Simulation summary

| Compound | Space group | Theory | Result |
|---|---|---|---|
| Ba4Zn2Al | R-3m | MACE-MPA-0 (machine-learned potential) | Voigt–Reuss–Hill shear modulus 11.11 GPa; aggregate Young's modulus Y (VRH) 27.95 GPa; C11 37.10 GPa; C12 16.28 GPa; C13 10.00 GPa; C33 29.07 GPa |
| PbZrN2 | R-3m | vdW-DF3-opt2 | Voigt–Reuss–Hill shear modulus 96.04 GPa; aggregate Young's modulus Y (VRH) 238.4 GPa; C11 302.6 GPa; C12 80.09 GPa; C13 77.92 GPa |